Calculated properties

crystal & symmetry & system & theory & remark & result \\
\hline
PtPd$_6$Au$_2$ & #12 & - & PBEsol & - & density of states within about 0.2 eV of the Fermi energy 1.544 states/eV per atom; G$_H$ 53.51 GPa; E$_{Hill}$ 147.8 GPa; Poisson's ratio (Voigt–Reuss–Hill average) 0.381; v$_L$ (polycrystal) 4.306 km s⁻¹; transverse sound velocity v$_t$ of the polycrystalline aggregate 1.889 km s⁻¹ \\
Ca$_2$LaY & #99 & (110) surface, t$_{film}$ = 7.9 Å & PBEsol & - & density of states within about 0.2 eV of the Fermi energy 1.470 states/eV per atom \\
HfZrN2 & Pmmn & (001) surface, 16.3 Å film & PBEsol & - & density of states within about 0.2 eV of the Fermi energy 0.322 states/eV per atom \\
GaGe$_2$Bi & #122 & - & PBEsol & - & density of states within about 0.2 eV of the Fermi energy 0.112 states/eV per atom; G$_H$ 26.60 GPa; E$_{Hill}$ 68.05 GPa; C$_{11}$ 75.86 GPa; C$_{12}$ 38.82 GPa; C$_{13}$ 38.65 GPa \\
HfPd$_2$Ag & #123 & (110) surface, t$_{film}$ = 9.6 Å & N12 & - & density of states within about 0.2 eV of the Fermi energy 0.433 states/eV per atom \\
NiAuSn$_6$ & #148 & (11$\bar{2}$0) surface, t$_{film}$ = 12.7 Å & SOGGA & - & density of states within about 0.2 eV of the Fermi energy 0.486 states/eV per atom \\
BaRhCu$_2$ & #166 & (11$\bar{2}$0) surface, t$_{film}$ = 8.5 Å & PBEsol & - & density of states within about 0.2 eV of the Fermi energy 0.547 states/eV per atom \\
Ba$_2$NiO$_4$ & #139 & (001) surface, t$_{film}$ = 6.4 Å & LDA & - & density of states within about 0.2 eV of the Fermi energy 0.987 states/eV per atom \\
MoAl & #227 & (001) surface, t$_{film}$ = 4.6 Å & HSE06 & - & density of states within about 0.2 eV of the Fermi energy 0.738 states/eV per atom \\
CaHf$_4$Zn$_5$ & #123 & (110) surface, t$_{film}$ = 9.4 Å & HSEsol & - & density of states within about 0.2 eV of the Fermi energy 0.490 states/eV per atom \\
Ti2Ir3Sn2 & R3m & (11-20) surface, 6.6 Å film & PBEsol & - & density of states within about 0.2 eV of the Fermi energy 0.566 states/eV per atom \\
VO2 & I4/m & (100) surface, 15.0 Å film & SOGGA & - & density of states within about 0.2 eV of the Fermi energy 0.444 states/eV per atom; spin polarization P close to the Fermi level 99.39 %; largest single-site spin moment (m$_{max}$) 1.240 Bohr magnetons \\
Sc$_4$Zn & #139 & - & GAM & - & density of states within about 0.2 eV of the Fermi energy 1.329 states/eV per atom \\
Nb$_2$W$_2$Mo & #42 & - & HISS & - & density of states within about 0.2 eV of the Fermi energy 0.484 states/eV per atom \\
CaCo$_2$Si$_2$ & - & (100) surface slab, approximately 10 Å thick, with Zn on the outermost Co sites & r2SCAN & - & density of states within about 0.2 eV of the Fermi energy 0.545 states/eV per atom \\
CrWCN & #156 & (11$\bar{2}$0) surface, t$_{film}$ = 5.6 Å & HSE06 & - & density of states within about 0.2 eV of the Fermi energy 0.239 states/eV per atom \\
Sc$_3$NiAl$_3$Si$_2$ & #189 & - & PBEsol & - & density of states within about 0.2 eV of the Fermi energy 0.443 states/eV per atom; G$_H$ 84.33 GPa; E$_{Hill}$ 202.9 GPa; C$_{11}$ 208.0 GPa; C$_{12}$ 63.54 GPa; C$_{13}$ 69.26 GPa \\
FeRh$_4$Si$_2$ & #166 & (10$\bar{1}$1) surface, t$_{film}$ = 6.9 Å & r2SCAN & - & density of states within about 0.2 eV of the Fermi energy 0.423 states/eV per atom; spin polarization P close to the Fermi level -10.36 %; largest single-site spin moment (m$_{max}$) 3.345 Bohr magnetons \\
Pd4Ag3Ga & I4/mmm & (100) surface, 4.2 Å film & PBEsol & - & density of states within about 0.2 eV of the Fermi energy 0.206 states/eV per atom \\
YbRu$_2$Ge$_2$ & #139 & - & HSE06 & - & density of states within about 0.2 eV of the Fermi energy 0.299 states/eV per atom \\
CoNi$_4$Cu$_3$ & #156 & (11$\bar{2}$0) surface, t$_{film}$ = 3.7 Å & r2SCAN & - & density of states within about 0.2 eV of the Fermi energy 0.668 states/eV per atom; spin polarization P close to the Fermi level -62.42 %; largest single-site spin moment (m$_{max}$) 2.101 Bohr magnetons \\
Rh$_6$Zn$_5$B & #71 & (001) surface, t$_{film}$ = 6.1 Å & r²SCAN+SOC & - & density of states within about 0.2 eV of the Fermi energy 0.822 states/eV per atom \\
ZrAsS & #71 & (100) surface, t$_{film}$ = 5.4 Å & LDA & doubtful & density of states within about 0.2 eV of the Fermi energy 0.348 states/eV per atom \\
Mn$_3$Co & #194 & (0001) surface, t$_{film}$ = 7.8 Å & PBEsol & - & density of states within about 0.2 eV of the Fermi energy 1.359 states/eV per atom \\
PtPd$_3$Se$_8$ & #12 & two-dimensional (2D) nanosheet, 2-layer & mBEEF & - & density of states within about 0.2 eV of the Fermi energy 0.267 states/eV per atom \\
Ti$_4$NbGe$_3$ & #140 & (100) surface, t$_{film}$ = 10.0 Å & HSE06 & - & density of states within about 0.2 eV of the Fermi energy 0.655 states/eV per atom \\
tungsten diphosphide & #12 & - & PBEsol & - & density of states within about 0.2 eV of the Fermi energy 0.275 states/eV per atom \\
V2Al3 & P4/m & (100) surface, 9.0 Å film & r²SCAN+rVV10 & - & density of states within about 0.2 eV of the Fermi energy 0.698 states/eV per atom \\
Au$_8$InSn$_2$ & #12 & (001) surface, t$_{film}$ = 19.3 Å & vdW-DF & doubtful: the cells may differ in a second way, such as a distortion that only some of them made, so their differences needn't come from the stated change & density of states within about 0.2 eV of the Fermi energy 0.363 states/eV per atom \\
beta-ZrSi & Cmcm & - & r2SCAN & - & density of states within about 0.2 eV of the Fermi energy 0.256 states/eV per atom; ⟨v$_F$⟩ 5.066 10⁵ m/s \\
PtCu$_2$ & #141 & (001) surface, t$_{film}$ = 22.3 Å & optB88-vdW & - & density of states within about 0.2 eV of the Fermi energy 0.464 states/eV per atom \\
NaSmSe$_2$ & #166 & - & optPBE-vdW & - & density of states within about 0.2 eV of the Fermi energy 1.923 states/eV per atom; ⟨v$_F$⟩ 0.509 10⁵ m/s; spin polarization P close to the Fermi level 99.86 %; largest single-site spin moment (m$_{max}$) 5.187 Bohr magnetons \\